First-principles data

1. non-crystalline In-Zn oxide of metal composition In:Zn = 2:1, In atom (bonded to 5 O; to 6 O without the defect; 2.45 Å from the defect) at an O vacancy holding two H (charge +2; as one H on metal and a hydroxyl; the missing O was bonded to 4 In; nearest metals In at 1.9 Å, In at 2.0 Å, In at 2.4 Å, In at 2.6 Å and In at 3.3 Å): r2SCAN meta-GGA (remark: not checked against measurements; a learned potential made the glass; includes a lasting rearrangement of the glass; without the cell's charged background, about 0.2 eV higher per unit of positive charge; with the core hole its sign may differ) initial-state ΔBE(In 1s) vs. the In mean in the defect-free film 0.24 eV, initial-state indium 1s core-electron binding energy minus that of the same atom without the defect 0.29 eV
2. amorphous InGaZnO_x (In/Ga/Zn molar ratio 10/1/1), In atom (bonded to 5 O; 2.46 Å from the defect) at two interstitial H from a split H2 (charge 0; as one H on metal and a hydroxyl; the metals nearest to either H are In at 1.9 Å, In at 2.0 Å, In at 2.5 Å, In at 2.6 Å and In at 2.7 Å): r2SCAN meta-GGA (remark: not checked against measurements; a learned potential made the glass; with the core hole its sign may differ) initial-state ΔBE(In 1s) vs. the In mean in the defect-free film 0.78 eV, initial-state indium 1s core-electron binding energy minus that of the same atom without the defect 0.56 eV
3. non-crystalline In-Ga oxide of metal composition In:Ga = 1:1, In atom (bonded to 6 O; 3.89 Å from the defect) at an O vacancy with one H 2.5 Å away (charge -1; as H on metal; the missing O was bonded to 3 In; the metals nearest to the vacant site are In at 1.6 Å, In at 1.9 Å, In at 2.2 Å, Ga at 3.2 Å and In at 3.5 Å): r2SCAN meta-GGA (remark: not checked against measurements; a learned potential made the glass; metals trap two of the electrons, and in HSE06 such forms are almost never as stable as charge +1; without the cell's charged background, about 0.2 eV higher per unit of positive charge; with the core hole its sign may differ) initial-state ΔBE(In 1s) vs. the In mean in the defect-free film -0.09 eV, initial-state indium 1s core-electron binding energy minus that of the same atom without the defect -0.03 eV
4. amorphous InGaZnO4 of low density (4.75 g/cm³), In atom (bonded to 5 O; 3.78 Å from the defect) at interstitial H (charge -1; as a hydroxyl; nearest metals In at 2.5 Å, Zn at 2.7 Å, Zn at 2.7 Å, In at 3.6 Å and Ga at 3.6 Å): r2SCAN meta-GGA (remark: not checked against measurements; a learned potential made the glass; metals trap two of the electrons, and in HSE06 such forms are almost never as stable as charge +1; without the cell's charged background, about 0.2 eV higher per unit of positive charge; with the core hole its sign may differ) initial-state ΔBE(In 1s) vs. the In mean in the defect-free film -0.59 eV, initial-state indium 1s core-electron binding energy minus that of the same atom without the defect -0.17 eV
5. amorphous In-Ga-Zn oxide (In:Ga:Zn = 2:1:2), In atom (bonded to 5 O; to 6 O without the defect; 2.71 Å from the defect) at an O vacancy (charge +2; the missing O was bonded to 2 In, 1 Ga and 1 Zn; nearest metals Ga at 2.1 Å, Zn at 2.4 Å, In at 2.4 Å, In at 2.7 Å and Ga at 3.0 Å): r2SCAN meta-GGA (remark: not checked against measurements; a learned potential made the glass; includes a lasting rearrangement of the glass; without the cell's charged background, about 0.2 eV higher per unit of positive charge; with the core hole its sign may differ) initial-state ΔBE(In 1s) vs. the In mean in the defect-free film 0.52 eV, initial-state indium 1s core-electron binding energy minus that of the same atom without the defect 0.04 eV
6. non-crystalline In-Ga oxide of metal composition In:Ga = 1:2, In atom (bonded to 5 O; to 6 O without the defect; 2.49 Å from the defect) at an O vacancy (charge +2; the missing O was bonded to 2 In and 1 Ga; nearest metals In at 2.1 Å, Ga at 2.2 Å, In at 2.5 Å, In at 2.9 Å and In at 3.1 Å): r2SCAN meta-GGA (remark: not checked against measurements; a learned potential made the glass; includes a lasting rearrangement of the glass; without the cell's charged background, about 0.2 eV higher per unit of positive charge; with the core hole its sign may differ) initial-state ΔBE(In 1s) vs. the In mean in the defect-free film 0.10 eV, initial-state indium 1s core-electron binding energy minus that of the same atom without the defect 0.27 eV
7. amorphous In2O3, In atom (bonded to 6 O; to 5 O without the defect; 2.57 Å from the defect) at interstitial H (charge -1; as a hydroxyl; nearest metals In at 2.4 Å, In at 2.6 Å, In at 2.6 Å, In at 2.9 Å and In at 2.9 Å): r2SCAN meta-GGA (remark: not checked against measurements; a learned potential made the glass; it may ionize in a larger cell; metals trap two of the electrons, and in HSE06 such forms are almost never as stable as charge +1; includes a lasting rearrangement of the glass; without the cell's charged background, about 0.2 eV higher per unit of positive charge; with the core hole its sign may differ) initial-state ΔBE(In 1s) vs. the In mean in the defect-free film 0.80 eV, initial-state indium 1s core-electron binding energy minus that of the same atom without the defect 0.38 eV
8. amorphous In-Zn oxide (In:Zn = 5:1), In atom (bonded to 6 O; 3.81 Å from the defect) at interstitial H (charge -1; as H on metal; nearest metals In at 1.9 Å, In at 1.9 Å, In at 3.1 Å, In at 3.3 Å and Zn at 3.4 Å): r2SCAN meta-GGA (remark: not checked against measurements; a learned potential made the glass; usually not the lowest form at this charge; without the cell's charged background, about 0.2 eV higher per unit of positive charge; with the core hole its sign may differ) initial-state ΔBE(In 1s) vs. the In mean in the defect-free film -0.02 eV, initial-state indium 1s core-electron binding energy minus that of the same atom without the defect -0.08 eV
9. amorphous InGaZnO_x (In/Ga/Zn molar ratio 3/1/1), In atom (neighbours O at 2.11, 2.14, 2.16, 2.21, 2.28 and 2.44 Å; nearest metal Ga at 3.15 Å; 3.12 Å from the defect) at interstitial H (charge +1; as a hydroxyl; nearest metals Zn at 2.2 Å, In at 2.4 Å, In at 2.6 Å, Ga at 2.6 Å and In at 2.9 Å): r2SCAN meta-GGA (remark: not checked against measurements; a learned potential made the glass; without the cell's charged background, about 0.2 eV higher per unit of positive charge; with the core hole its sign may differ) initial-state ΔBE(In 1s) vs. the In mean in the defect-free film 0.24 eV, initial-state indium 1s core-electron binding energy minus that of the same atom without the defect 0.46 eV
10. amorphous InGaZnO_x (In/Ga/Zn molar ratio 2/3/1), In atom (bonded to 5 O; to 6 O without the defect; 2.55 Å from the defect) at an O vacancy holding two H (charge +2; as one H on metal and a hydroxyl; the missing O was bonded to 2 In and 1 Ga; nearest metals Ga at 1.8 Å, In at 2.1 Å, In at 2.5 Å, Ga at 2.9 Å and Zn at 3.1 Å): r2SCAN meta-GGA (remark: not checked against measurements; a learned potential made the glass; without the cell's charged background, about 0.2 eV higher per unit of positive charge; with the core hole its sign may differ) initial-state ΔBE(In 1s) vs. the In mean in the defect-free film -0.04 eV, initial-state indium 1s core-electron binding energy minus that of the same atom without the defect 0.14 eV
11. amorphous In-Ga-Zn oxide (In:Ga:Zn = 3:2:1), In atom (bonded to 5 O; to 6 O without the defect; 2.10 Å from the defect) at an O vacancy (charge 0; the missing O was bonded to 3 In and 1 Zn; nearest metals In at 1.9 Å, Zn at 1.9 Å, In at 2.1 Å, In at 3.2 Å and Zn at 3.5 Å): r2SCAN meta-GGA (remark: not checked against measurements; a learned potential made the glass; it may ionize in a larger cell; with the core hole its sign may differ) initial-state ΔBE(In 1s) vs. the In mean in the defect-free film 0.09 eV, initial-state indium 1s core-electron binding energy minus that of the same atom without the defect 0.32 eV
12. amorphous InGaZnO_x (In/Ga/Zn molar ratio 1/1/4), In atom (bonded to 5 O; to 6 O without the defect; 2.45 Å from the defect) at an O vacancy holding one H (charge -1; as H on metal; the missing O was bonded to 1 In and 3 Zn; nearest metals Zn at 1.7 Å, Zn at 1.9 Å, Zn at 2.0 Å, In at 2.4 Å and Zn at 3.6 Å): r2SCAN meta-GGA (remark: not checked against measurements; a learned potential made the glass; it may ionize in a larger cell; metals trap two of the electrons, and in HSE06 such forms are almost never as stable as charge +1; includes a lasting rearrangement of the glass; without the cell's charged background, about 0.2 eV higher per unit of positive charge; with the core hole its sign may differ) initial-state ΔBE(In 1s) vs. the In mean in the defect-free film -0.16 eV, initial-state indium 1s core-electron binding energy minus that of the same atom without the defect 0.50 eV
13. amorphous InGaZnO_x (In/Ga/Zn molar ratio 4/1/1), In atom (bonded to 4 O; to 5 O without the defect; 3.33 Å from the defect) at interstitial H (charge -1; as a hydroxyl; nearest metals In at 2.5 Å, In at 2.7 Å, In at 2.8 Å, In at 3.2 Å and In at 3.3 Å): r2SCAN meta-GGA (remark: not checked against measurements; a learned potential made the glass; metals trap two of the electrons, and in HSE06 such forms are almost never as stable as charge +1; includes a lasting rearrangement of the glass; without the cell's charged background, about 0.2 eV higher per unit of positive charge; with the core hole its sign may differ) initial-state ΔBE(In 1s) vs. the In mean in the defect-free film 0.53 eV, initial-state indium 1s core-electron binding energy minus that of the same atom without the defect 0.69 eV
14. non-crystalline In-Ga oxide of metal composition In:Ga = 3:1, In atom (bonded to 5 O; 3.11 Å from the defect) at interstitial H (charge -1; as H on metal; nearest metals Ga at 1.6 Å, In at 2.4 Å, In at 3.1 Å, In at 3.3 Å and Ga at 3.6 Å): r2SCAN meta-GGA (remark: not checked against measurements; a learned potential made the glass; usually not the lowest form at this charge; includes a lasting rearrangement of the glass; without the cell's charged background, about 0.2 eV higher per unit of positive charge; with the core hole its sign may differ) initial-state ΔBE(In 1s) vs. the In mean in the defect-free film 0.14 eV, initial-state indium 1s core-electron binding energy minus that of the same atom without the defect -0.27 eV
15. amorphous InGaZnO_x (In/Ga/Zn molar ratio 2/1/1), In atom (bonded to 5 O; 2.79 Å from the defect) at an O vacancy with one H 2.3 Å away (charge -1; as H on metal; the missing O was bonded to 1 In and 2 Ga; the metals nearest to the vacant site are Ga at 1.7 Å, In at 1.7 Å, Ga at 2.2 Å, Zn at 3.2 Å and In at 3.2 Å): r2SCAN meta-GGA (remark: not checked against measurements; a learned potential made the glass; it may ionize in a larger cell; metals trap two of the electrons, and in HSE06 such forms are almost never as stable as charge +1; without the cell's charged background, about 0.2 eV higher per unit of positive charge; with the core hole its sign may differ) initial-state ΔBE(In 1s) vs. the In mean in the defect-free film 0.44 eV, initial-state indium 1s core-electron binding energy minus that of the same atom without the defect 0.13 eV
16. non-crystalline In-Ga oxide of metal composition In:Ga = 2:1, In atom (bonded to 5 O; to 6 O without the defect; 2.45 Å from the defect) at an O vacancy holding one H (charge +1; as H on metal; the missing O was bonded to 2 In and 1 Ga; nearest metals In at 1.9 Å, Ga at 2.0 Å, In at 2.5 Å, In at 3.4 Å and In at 3.4 Å): r2SCAN meta-GGA (remark: not checked against measurements; a learned potential made the glass; without the cell's charged background, about 0.2 eV higher per unit of positive charge; with the core hole its sign may differ) initial-state ΔBE(In 1s) vs. the In mean in the defect-free film 0.24 eV, initial-state indium 1s core-electron binding energy minus that of the same atom without the defect 0.42 eV